Computed values

According to RPBE, Mn substituting for Al at the Σ7 (321)[-111] symmetric tilt grain boundary in CsCl-type RuAl (1.0 solute atoms per nm²) (remark: not checked against measurements; the solute's site lies off the boundary plane) has a segregation energy at the most favourable site relative to the corresponding bulk RuAl site, negative if bound of -0.01 eV.